Formula; Symmetry; Functional; Remark; Highest-frequency Γ mode without LO–TO splitting [1/cm]
hexagonal PdBaP; P6₃/mmc; WC; without LO-TO splitting; 289